Calculated properties

formula	theory	remark	result
MnPt(110) [P4/mmm]/SrNb<sub>2</sub>O<sub>6</sub>(010) [P2<sub>1</sub>/c] interface	r2SCAN+rVV10	this method failed a lab check: work of separation	work of separation 1.28 J/m²
Cu(111) in contact with Ga<sub>2</sub>O<sub>3</sub>(010) (β-gallia structure)	r2SCAN+rVV10	-	spacing 1.89 Å
Si<sub>3</sub>N<sub>4</sub>(10-10) [P31c]/Na<sub>4</sub>OI<sub>2</sub>(001) [I4/mmm] interface	r2SCAN+rVV10	-	work of separation 0.65 J/m²; shortest distance across 2.39 Å; interface dipole 0.93 eV
Ibam Ba2ZnSb2(110) on Cmcm InPO4(010)	r2SCAN+rVV10	-	work of separation 1.29 J/m²; shortest distance across 2.54 Å; interface dipole -3.43 eV
WB on AlN(10-10)	r2SCAN with HSE06 band edges	this method failed its lab check	electron barrier 2.72 eV; hole barrier 2.89 eV
AlN(10-10) [P6<sub>3</sub>mc]/W(100) [Im-3m] interface	r2SCAN+rVV10	this method missed its lab check	electronic permittivity of the film along the normal 4.20
Ag(111) in contact with Ca-terminated CaSnO<sub>3</sub>(010) (orthorhombic perovskite type)	r2SCAN+rVV10	-	spacing 2.61 Å
Ga<sub>2</sub>AsSb(110)/NiAl interface	DFT (r2SCAN)	-	interface energy 1.23 J/m²
InAs(100)/Lu interface	DFT (r2SCAN)	-	interface energy -2.66 J/m²
CaCO<sub>3</sub>(10-14) [R-3c] covered by LaCd(111) [Pm-3m]	r2SCAN+rVV10 with HSE06 band edges	this method failed a lab check: a barrier's change between two metals on one substrate	electron barrier 1.96 eV; hole barrier 5.17 eV
ZrSi<sub>2</sub>(010) contact on Si(001)	hybrid DFT (HSE06)	an idealized interface; the same calculation in r2SCAN failed its lab check	electron barrier 0.38 eV; hole barrier 0.77 eV
Ba<sub>3</sub>Nb<sub>2</sub>O<sub>8</sub>(0001) [R-3m]/CaCO<sub>3</sub>(0001) [R-3c] interface	r2SCAN+rVV10	-	work of separation 1.28 J/m²; shortest distance across 2.21 Å; interface dipole -1.20 eV
Ge channel with an amorphous Zr<sub>0.6</sub>Al<sub>0.4</sub>O<sub>1.8</sub> dielectric	DFT (r2SCAN)	a learned potential made the glass; this method failed its lab check	insulator density 4.509 g/cm³; insulator's optical permittivity 3.832
Sc3RuC4 on GaN(0001)	r2SCAN with HSE06 band edges	this method failed its lab check	electron barrier 1.06 eV; hole barrier 2.10 eV
InAs(110) [F-43m] covered by Cu<sub>6</sub>Sn<sub>5</sub>(001) [C2/c]	r2SCAN+rVV10 with HSE06 band edges	this method failed a lab check: a barrier's change between two metals on one substrate	electron barrier -0.20 eV; hole barrier 0.49 eV
largely disordered Ni3Pb on amorphous ZrO2 with 7 O/nm² between them	DFT (r2SCAN)	a learned potential made the glass; this method failed its lab check	effective work function 4.975 eV